Simulation summary

crystal  space group  system  theory  remark  result
gaseous Cu(acac)2  -  name: bis(acetylacetonato)copper  ωB97M-V//ωB97X-D3(BJ)  a ground state's spin is unsure  cation relaxation energy (E_relaxed − E_neutral geometry) -0.38 eV
lone molybdenum adatom at a close-packed step on Mo(110) whose edge has antimony in every second site  -  -  transition-state theory on RPBE with r2SCAN+rVV10's prefactor  the same calculation in r2SCAN+rVV10 missed its lab check on barriers; the adatom is metastable, as it's lower once it enters or rearranges the surface; the added element's arrangement is assumed  rate constant k(25 °C) per path for hops along the step's lower edge 3.0 s⁻¹; rate constant k(100 °C) per path for hops along the step's lower edge 700 s⁻¹; rate constant k(250 °C) per path for hops along the step's lower edge 350000 s⁻¹; rate constant k(400 °C) per path for hops along the step's lower edge 1.1e+07 s⁻¹
HfF4 in amorphous form  -  reaction Hf(CH3)2* + F* + CH4(g) → Hf(CH3)3* + HF(g) at a top Hf atom (originally bonded to 6 F), periodic surface cell, 1.39 nm² in area  r2SCAN+rVV10  not checked against measurements; one site of one small amorphous model  reaction energy for uptake of the ligand 2.89 eV
3C-SiC (space group F-43m) with 1.56% of the C atoms replaced by Sn (7.6×10²⁰ cm⁻³)  -  periodic charge-neutral doping, pristine r2SCAN lattice constants, SOC not included  TASK on r2SCAN geometries  not checked against measurements  calculated mean energy of the Sn p level in the gap (above the valence band edge) 0.96 eV; calculated bottom of the Sn p level in the gap (above the valence band edge) 0.54 eV; calculated top of the Sn p level in the gap (above the valence band edge) 1.25 eV; occupancy f of the Sn-p gap level 100 %; share on Sn of the Sn p level in the gap 33 %
elementary reaction TaNCl2* + H* → TaNCl* + HCl* on ε-TaN(10-11) with N termination  -  -  harmonic transition-state theory on optB88-vdW//rev-vdW-DF2  the same calculation in rev-vdW-DF2 missed its lab check on barriers; only an estimate, as no saddle converged; a reactant or product has no intact minimum  common logarithm of the rate constant of the forward reaction in s⁻¹ per site, at 200 °C and unit coverages -31.3; common logarithm of the rate constant of the forward reaction in s⁻¹ per site, at 300 °C and unit coverages -23.6; common logarithm of the rate constant of the forward reaction in s⁻¹ per site, at 400 °C and unit coverages -18.1
monoclinic HfO2 in P21/c symmetry with an Ce fraction of 6.25% on the cation sites, dopants occupying neighbouring cation planes in turn, the planes normal to c of the polar phase  -  fully relaxed Hf30Ce2O64 supercell  r2SCAN+rVV10  not checked against measurements  calculated electronic band gap (counting any defect levels) 2.43 eV
gas-phase reaction MoOI2 → MoOI + I  -  -  r2SCAN-D4//PBE0-D3(BJ)  not checked against measurements  298 K enthalpy of reaction 304.2 kJ/mol
silicon  -  C(i)-As(Si), charge +1, atom: C with 3 Si at 1.74 to 1.82 Å, part of the defect  r2SCAN ΔSCF  such values missed their lab check; one k-point can split like atoms by about 0.3 eV  C 1s XPS chemical shift vs. C on the Si site (q = 0) -2.05 eV; initial-state C 1s binding-energy shift with respect to the C_Si defect with charge 0 -2.09 eV; final-state component of the C 1s CLS (vs. C_Si with q = 0) 0.04 eV
gallium antimonide  #216  (110) antiphase boundary, 3% tensile strain normal to the plane, including the work done against the constant normal stress  r2SCAN  not checked against measurements  fault energy per unit area 191 mJ/m²
hydroxylated monoclinic ZrO2 (-111) facet with 4.5 μ-OH groups per nm²  -  surface Zr atom (bonded to 6 O, and to O of the adsorbate; 1.3 Å below the adsorbate-free surface's top heavy atom) beside the adsorbed product of the step O-Zr(NMe2)3* + H2O → O-Zr(NMe2)2(OH)* + HNMe2 (earlier: Zr(NMe2)4 binds at O-H and loses NMe2 as HNMe2), surface coverage 0.75 nm⁻²  r2SCAN+rVV10  the product may have lower forms  shortest Zr–O bond length 2.06 Å; longest Zr–O bond length 2.24 Å; interatomic distance of the Zr-O bond (substrate to adsorbate) 2.22 Å
borophosphosilicate glass with three B and two P to 14 Si (modelled as Si28B6P4O75)  -  reaction B-O + HCl → B-Cl + H-O of one molecule with one B-O bond, at one 1.38 Å bond picked as typical, with the attacked B bonded to 3 O, and the leaving O to 1 B and 1 P at an angle of 142° to the bond  transition-state theory on r2SCAN+rVV10  not checked against measurements; the glass is a bond-switching model; no tunnelling or back reaction  decadic logarithm of the kinetic prefactor in s⁻¹ with the zero-point vibrational term at 900 °C 12.2
zincblende Si0.5Ge0.5  #216  H(i)-V(Si), an ordered alloy, charge -1, spin 1, about C3v symmetry, nucleus: Ge with 4 Si at 2.40 Å, 4.06 Å from the atom with the most spin, mean of 3 alike  PBEsol on HSE06 geometries  -  integrated spin magnetization in the atom's Voronoi volume 0.024 electrons
YCo2Si2  I4/mmm  -  PBEsol + Boltzmann transport  the same calculation in r2SCAN missed its lab check  ρa(373 K), phonon-limited 23.1 μΩ cm; electron-phonon resistivity at 373 K along [001] 12.8 μΩ cm; ρph,avg at 373 K (average over directions) 18.2 μΩ cm
CHCHCC/Ru(10-15) adsorption system  -  -  r2SCAN+rVV10//rev-vdW-DF2  the same calculation in rev-vdW-DF2 missed its lab check  formation energy w.r.t. CH4(g) + H2(g) 3.93 eV
reaction AlCpCl2* → AlCpCl* + Cl* on Al-terminated RuAl(100)  -  -  harmonic transition-state theory on RPBE//rev-vdW-DF2  -  log10(kf/s⁻¹) at 200 °C 8.7; log10(kf/s⁻¹) at 300 °C 9.4; log10(kf/s⁻¹) at 400 °C 9.9; log10 kb (s⁻¹ per site, unit coverages) at 300 °C 10.8; log10 of the reaction probability per incident gas molecule at 300 °C 0.0
CsCl-type AuZn  -  r²SCAN geometry  r2SCAN+SOC  the lattice has imaginary phonons at 295 K in one or more functionals  ⟨vF⟩ 15.3 ×10⁵ m/s
N adatom on a freestanding h-BN monolayer  -  -  rev-vdW-DF2  not checked against measurements  binding energy of the free neutral atom to the sheet (positive if bound) 0.54 eV
an adlayer of SiH3 on Si-terminated Mo5Si3(110)  -  1.01 nm² cell  RPBE//rev-vdW-DF2  not checked against measurements  mean formation energy per adsorbate at 8.0 per nm², against SiH4(g) and H2(g) 0.11 eV; mean formation energy per adsorbate at 9.0 per nm², against SiH4(g) and H2(g) 0.29 eV
gas-phase dissociation ZnEt(CF3)⁻ → Zn(CF3) + C2H5⁻  -  -  ωB97M-V//ωB97X-D3(BJ)  not checked against measurements  E_diss at 0 K 3.35 eV
gaseous TaCl3(NH2)  -  name: amidotrichlorotantalum  ωB97M-V without VV10//ωB97X-D3(BJ)  -  μ 2.75 D
PtAl  P213  free-standing 1.71 nm thick (100) film, 14 atomic layers, both faces Al/Pt-terminated and cut 0.92 Å above the next Al/Pt layer, 300 K, current along the more conductive in-plane <100> axis  r2SCAN  not checked against measurements  ballistic conductance normalised to width 5.31 G₀/nm; ballistic conductance per unit cross-sectional area 0.241 ×10¹⁵ S/m²; ballistic conductance per unit area relative to bulk 1.19; σ/σ_bulk (same constant τ) 1.21
Si-N bond breaking by H2O (NH3-assisted, aqueous, Si3N4 cluster model Si(OH)3-NH2)  -  1 M etchant, 3 more waters treated explicitly, associative channel  ωB97M-V/SMD//B3LYP-D4  this method missed its lab check  reactant-complex free energy at 25 °C, referenced to the free reactants 27.9 kJ/mol; Gibbs free energy of the first transition state (Si-O bond formation and H transfer) relative to the separated reactants at 25 °C 44.3 kJ/mol; ΔG(INT1, adduct) at 25 °C relative to separated reactants 18.5 kJ/mol; second-intermediate free energy referenced to the free reactants (adduct, 25 °C) -2.4 kJ/mol; G_rel of the 3rd TS (Si-N bond-breaking step, T = 25 °C, zero at isolated reactants) 7.7 kJ/mol; Gibbs free energy change from the separated reactants to the product complex at 25 °C -35.8 kJ/mol
4H-SiC  P63mc  Cr on Si's site, on the 2b site with 4 C neighbours at a mean 1.89 Å  r2SCAN  -  d_min(Cr–C), q = +1 1.90 Å; chromium displacement from the lattice site in the +1 charge state 0.01 Å; d_min(Cr–C), q = -1 1.99 Å; chromium displacement from the lattice site in the -1 charge state 0.02 Å
rutile SnO2  P42/mnm  Ni on Sn's site, neutral, 1e20 defects/cm³, averaged over directions  HSE06 (partly with r2SCAN force constants) + T-matrix and Boltzmann transport  the same calculation in r2SCAN missed its lab check  phonon thermal conductivity at 300 K with mean free paths limited to 20 nm by boundary scattering 10.8 W/(m K); phonon thermal conductivity at 300 K with mean free paths limited to 100 nm by boundary scattering 19.8 W/(m K); phonon thermal conductivity at 300 K with mean free paths limited to 1000 nm by boundary scattering 31.3 W/(m K)